Calculated properties

At the r2SCAN+U level, NaMnP2O7 in P21 shows an other spins edge below the valence band top of 0.79 eV and an other spins edge above the conduction band bottom of 2.18 eV.
According to r²SCAN, EuPS3 in P21/c has an other spins edge below the valence band top of 2.50 eV and an other spins edge above the conduction band bottom of 0.11 eV.
At the r²SCAN level, CrPaS4 in C2/c shows an other spins edge below the valence band top of 0.33 eV and an other spins edge above the conduction band bottom of 0.14 eV.
According to r2SCAN+U, Rb2CuClF3 in Aea2 has an other spins edge below the valence band top of 0.50 eV and an other spins edge above the conduction band bottom of 2.43 eV.
At the r²SCAN level, Sr3CdRhO6 in R-3c shows an other spins edge below the valence band top of 0.19 eV and an other spins edge above the conduction band bottom of 2.47 eV.
According to r2SCAN+U, CH3CeO7S in P43 has an other spins edge below the valence band top of 2.12 eV and an other spins edge above the conduction band bottom of 0.74 eV.
At the r²SCAN level, K2EuWO4(PO4) in Ibca shows an other spins edge below the valence band top of 0.36 eV and an other spins edge above the conduction band bottom of 3.81 eV.
According to r2SCAN+U, NaNi3O6 in C2/m has an other spins edge below the valence band top of 0.87 eV and an other spins edge above the conduction band bottom of 0.28 eV.